Computed values

vdW-DF2 predicts that LiBiO2 in #99 (remark: doubtful: it includes the strain energy of another functional's geometry) has a formation energy of -1.65 eV per atom.

HSE06@PBE predicts that Ga8Te3Se3S2 in #6 (+4.5% shear strain between [100] and [010]) has a calculated smallest direct gap of 1.125 eV.

r2SCAN meta-GGA predicts that CoAl in Pm-3m (on the lattice of RuAl) has a density of states within about 0.2 eV of the Fermi level of 0.571 states/eV per atom, a mean Fermi velocity of 4.199 10⁵ m/s, a shear modulus (Hill average) of 57.34 GPa, a Young's modulus (Hill average) of 130.0 GPa, an elastic constant C11 of 95.33 GPa and an elastic constant C12 of 41.15 GPa. Measurements on unstrained CoAl (B2, Pm-3m) find a Young's modulus of 294 GPa.

DFT-LDA predicts that monoclinic nickel diphosphide (-0.8% biaxial strain in the (100) plane) has an energy relative to the unstrained cell of 2.616 meV/atom and a mean in-plane stress, positive in tension of -3.827 GPa.